monoclinic ZrSeTe (P2_1/m), two-dimensional (2D) nanosheet, 2-layer stack
functional: rVV10
cleavage energy: 0.40 J/m²

rhombohedral ThOHCl (R-3m), two-dimensional (2D) nanosheet, 3-layer stack
functional: rVV10
cleavage energy: 0.30 J/m²

Mo2Se3Te (Pm), sheet, 3 layers
functional: rVV10
cleavage energy: 0.46 J/m²

MgSnGe2O6 (R3), sheet, 1 layer
functional: DFT-LDA
remark: doubtful: this method may have relaxed the cell to another structure than the given one
cleavage energy: 0.16 J/m²